Computed values

compound & space group & system & method & remark & E$_{surf}$ [J/m2] \\
\hline
Ni$_{2}$In$_{3}$(11$\bar{2}$0) slab & P$\bar{3}$m1, #164 & non-spin-polarized & r2SCAN meta-GGA & - & 1.08 \\
spinel cadmium cobaltite(210) slab & - & non-spin-polarized & r2SCAN+U & may be polar & 2.07 \\
LiAlSi(110) slab & F$\bar{4}$3m, #216 & - & r2SCAN meta-GGA & - & 0.93 \\
Mg$_{2}$AlAsN$_{4}$(230) slab & Pmn2$_{1}$, #31 & - & r2SCAN meta-GGA & - & 1.64 \\